First-principles data

Compound, Space group, Case, Functional, Remark, E_f [eV]
MgCN2, R-3m, "neutral interstitial oxygen atom, 32-atom cell, from the pure elements", MACE-MPA-0 (machine-learned potential), -, 0.99
3R-MoS2, R3m, "neutral S vacancy (site 2 of 2), under +1.5% of biaxial strain in the (0001) plane, 36-atom cell, Mo-rich", SevenNet-l3i5+D3(BJ) (machine-learned potential), -, 1.59
NaCl-type HfC, -, "neutral interstitial hydrogen atom, 32-atom cell, Hf-rich", PET-OMat-S (machine-learned potential), -, 0.69
ZnSiAsSb, R3m, "neutral silicon-on-arsenic antisite defect, 28-atom cell, from the pure elements", DFT (PBEsol), -, 1.28
Al6Sb5As, Pm, "neutral Sb vacancy (site 4 of 5), 24-atom cell, from the pure elements", PET-OMat-S (machine-learned potential), -, 3.14
orthorhombic MgGeN2, Pna2_1, "neutral missing magnesium atom, 32-atom cell, from the pure elements", DFT (PBEsol), doubtful: it includes the strain energy of another functional's geometry, 6.85
4H-SiC, -, "neutral missing carbon atom (site 1 of 2), 32-atom cell, C-rich", DFT (PBEsol), -, 3.98
InLiO, Cmmm, "neutral missing indium atom, under -0.8% of biaxial strain in the (110) plane (on the ordered crystal's own axes), 24-atom cell, from the pure elements", WC, doubtful: it includes the strain energy of another functional's geometry, 0.50
Ti2SiGe, Pmmm, "neutral Ge vacancy, 32-atom cell, from the pure elements", DFT (PBEsol), -, 2.30
SnGe4STe4, Cm, "neutral tin-on-germanium antisite defect (site 4 of 4), 30-atom cell, from the pure elements", rev-vdW-DF2, doubtful: it includes the strain energy of another functional's geometry, -0.24
ZrTi3Si8, C222, "neutral missing silicon atom (site 1 of 3), 24-atom cell, from the pure elements", DFT-LDA, -, 2.83
HfZrTi2O8, P2, "neutral interstitial hydrogen atom, 36-atom cell, from the pure elements", r2SCAN meta-GGA, doubtful: it includes the strain energy of another functional's geometry, 0.90
6H-ZnS, P6_3mc, "neutral missing sulfur atom (site 3 of 3), 36-atom cell, Zn-rich", SevenNet-l3i5 (machine-learned potential), -, 2.48
Hg4ZnTe5, Cm, "neutral missing tellurium atom (site 3 of 5), 30-atom cell, from the pure elements", PET-MAD-S 1.6 (machine-learned potential), -, 1.61
In3GaSe4, P3m1, "neutral missing selenium atom (site 1 of 4), 32-atom cell, from the pure elements", MACE-MPA-0+D3(BJ) (machine-learned potential), -, 2.24
WSnS2Se2, P3m1, "neutral missing sulfur atom (next to 3 W), 24-atom cell, from the pure elements", revPBE, doubtful: it includes the strain energy of another functional's geometry, 3.41